Ga3Co (P4_2/mnm) by BEEF-vdW -> spin moment of Co 0.00 μB
inverse spinel cobalt gallate (Imma) by PBE+U -> spin moment of Co 2.55 μB